Simulation summary

formula; case; theory; remark; result
OH-terminated α-cristobalite SiO₂(101) with 4.9 single Si-OH groups per nm²; "band of the Si-O stretch of OH bonded to Si (mixed with the motion of the slab's own bonds; 5 modes per cell) at the reacting site after the step O-SiMe3* + Al2Me6 → O-Al2Me5* + SiMe4 (earlier: SiMe3(NMe2) binds at O-H and loses NMe2 as HNMe2), 1.6 nm² cell"; rev-vdW-DF2; "not checked against measurements; the product may have lower forms"; infrared intensity (per cell, field normal to the surface) 120 km/mol
hydroxylated (1̄11) face of monoclinic-phase HfO₂ with singly coordinated OH at 2.3 nm⁻² and bridging OH at 2.3 nm⁻²; band of the O-H stretch of OH bonded to Hf (one mode per cell) at the reacting site before the step O-H* + TiCl4 → O-TiCl3* + HCl, 1.3 nm² cell; rev-vdW-DF2; not checked against measurements; infrared intensity (per cell, field normal to the surface) 12 km/mol
Si(110) surface with each topmost Si atom bonded to one H atom; etch step (*Si)(*SiH)2Si• + XeF2(g) → (*Si)(*SiH)2SiF + XeF(g) (the dangling bond taking F from XeF2), 1.25 nm² cell; HSE06-D3(BJ)//r²SCAN+rVV10; not checked against measurements; adsorption energy before reaction (negative if bound) -0.32 eV
CH₃OH* dissociation to CH₃O* + H* on O/Ru(101̄5) with 8.9 O atoms/nm²; 1.35 nm² cell; RPBE//rev-vdW-DF2; "the layer rearranges into a higher form than its reference, and a lower one may exist; the search may have missed a lower arrangement of the layer; any barrier to entering the layer is left out"; energy of the transition state relative to the gas-phase reactant 1.06 eV